Simulation summary

According to DFT-HSE06, Cs$_2$LiBi in Cmcm has a calculated least direct gap of 1.14 eV.
At the r²SCAN+U level, Li$_2$MnF$_4$ in I4/mmm shows a largest atomic moment of 4.19 μB, a magnetisation of 0.00 T and a lead of parallel spins over the best other order of -26 meV per magnetic atom.
At the DFT-r2SCAN level, AcNiSn in Pnma (no spin) shows a shear modulus of 29.4 GPa and a Young's modulus of 76.3 GPa.
At the r²SCAN+rVV10 level, MoTcBr$_7$ in Amm2 shows a density of 4.51 g/cm³ and a cohesive energy of 3.15 eV/atom.
According to r²SCAN+rVV10, Mn$_2$SiTe$_4$ in P$\bar{4}$m2 has a magnetic moment of 0.0 μB per atom.
According to r²SCAN+rVV10, NiC$_6$I$_2$ in R$\bar{3}$m has a bulk modulus of 70 GPa.
At the DFT-r2SCAN level, Li2Cu3AlO6 in C2/m shows a density of 5.00 g/cm³ and a cohesive energy of 4.56 eV/atom.
At the r²SCAN+U level, CeNb$_3$O$_9$ in Ima2 shows a largest atomic moment of 0.91 μB, a magnetisation of 0.00 T and a lead of parallel spins over the best other order of -4 meV per magnetic atom.
At the r²SCAN+U level, La3Co2O7 in Imm2 shows a formation energy of -2.8 eV per atom.
At the DFT-r2SCAN level, ErCl3 in R-3c shows a volume of 28 Å³ per atom.
At the DFT-r2SCAN level, Os$_2$Si$_3$ in P$\bar{4}$c2 shows a magnetic moment of 0.0 μB per atom.
According to rev-vdW-DF2, α-CsPbI3 in Pm-3m has a calculated band gap of 1.3 eV.